Calculated properties

Crystal & Symmetry & Case & Theory & Calculated energy band gap [eV] \\
\hline
NaBi3O4Br2 & Amm2 & - & HSE06 & 3.2 \\
MnAl$_{3}$ & - & (100) thin film, around 9 angstroms thick, outermost aluminum swapped out for indium & HISS & 0.0 \\